r²SCAN ΔSCF on r²SCAN+rVV10 geometries run on clean α-Al2O3(0001) surface, surface Al atom (bonded to 3 O, and to O of the adsorbate; 0.5 Å above the adsorbate-free surface's top heavy atom) beside reacted acetylacetone (enol) (split into C5H7O2 (on Al) and H (on O)), coverage 0.73 per nm² (remark: its calibration, in a metal, may not carry over; other products may be lower) finished: BE(Al 2p3/2) relative to E_vac of the surface prior to adsorption (single-line experimental calibration) = 79.18 eV
r²SCAN ΔSCF on r²SCAN+rVV10 geometries run on clean NiAl(110), surface Al atom (bonded to 6 Ni and 2 Al, and to O of the adsorbate; 0.2 Å above the adsorbate-free surface's top heavy atom; one of 2 alike) beside intact adsorbed MoO2Cl2, coverage 1.08 per nm² (remark: its lab check passed, but had no case like this; its calibration, in a metal, may not carry over) finished: Al 2p3/2 XPS peak position on a Fermi-referenced binding-energy scale calibrated with one measured line = 72.84 eV
RPBE ΔSCF on r²SCAN+rVV10 geometries run on clean RuAl(110), surface Al atom (bonded to 6 Ru and 3 Al, and to N of the adsorbate; 0.2 Å above the adsorbate-free surface's top heavy atom) beside intact adsorbed ZrCp(NMe2)3, coverage 1.00 per nm² (remark: its lab check passed, but had no case like this; its calibration, in a metal, may not carry over) finished: Al 2p3/2 XPS peak position on a Fermi-referenced binding-energy scale calibrated with one measured line = 72.32 eV
HSE06 ΔSCF on r²SCAN+rVV10 geometries run on α-cristobalite SiO2(101) with 4.9 single silanols per nm², Al atom (in C4H9AlO; bonded to O and C, and to 2 O of the surface) of the adsorbed product of the step O-AlMe(OiPr)* + H → O-AlMe(OCMe2)* + H2 (earlier: AlMe2(OiPr) monomer binds at O-H and loses Me as CH4), coverage 0.61 per nm² (remark: its lab check passed, but had no case like this; its calibration, in a metal, may not carry over; the product may have lower forms) finished: BE(Al 2p3/2) relative to E_vac of the surface prior to adsorption (single-line experimental calibration) = 79.51 eV
HSE06 ΔSCF on r²SCAN+rVV10 geometries run on (2×1)-reconstructed Si(100) surface with one Si–OH and one Si–H per dimer, all Si–OH on the same side of the row, Al atom (in AlCl; bonded to Cl, and to 2 O of the surface) of the adsorbed product of the step O-H* + O-AlCl2* → (O)2AlCl* + HCl (earlier: AlCl3 monomer binds at O-H and loses Cl as HCl), coverage 0.85 per nm² (remark: its lab check passed, but had no case like this; its calibration, in a metal, may not carry over; the product may have lower forms) finished: BE(Al 2p3/2) relative to E_vac of the surface prior to adsorption (single-line experimental calibration) = 79.90 eV
PBEsol ΔSCF on r²SCAN+rVV10 geometries run on bare monoclinic HfO2(001), Al atom (in C2H6Al; bonded to 2 C, and to 2 O of the surface) of reacted AlMe3 (split into C2H6Al (on Hf and O) and CH3 (on Hf)), coverage 0.95 per nm² (remark: its lab check passed, but had no case like this; the surface is metastable, as it has a lower form; its calibration, in a metal, may not carry over; other products may be lower) finished: BE(Al 2p3/2) relative to E_vac of the surface prior to adsorption (single-line experimental calibration) = 78.73 eV
HSE06 ΔSCF on r²SCAN+rVV10 geometries run on clean AlN(10-10), surface Al atom (bonded to 3 N, and to O of the adsorbate; level with the adsorbate-free surface's top heavy atom) beside intact adsorbed HCOOH, coverage 1.08 per nm² (remark: its lab check passed, but had no case like this; its calibration, in a metal, may not carry over; at best metastable, as a reacted form is lower) finished: BE(Al 2p3/2) relative to E_vac of the surface prior to adsorption (single-line experimental calibration) = 77.97 eV
RPBE ΔSCF on r²SCAN+rVV10 geometries run on clean Al(111), surface Al atom (bonded to 6 Al, and to Cl of the adsorbate; 0.3 Å above the adsorbate-free surface's top heavy atom) beside the adsorbed product of the step MoOCl4 → MoOCl3* + Cl*, coverage 0.91 per nm² (remark: its lab check passed, but had no case like this; the product may have lower forms) finished: Al 2p3/2 XPS peak position on a Fermi-referenced binding-energy scale calibrated with one measured line = 73.01 eV, ΔBE(Al 2p3/2) vs. the substrate peak = 0.37 eV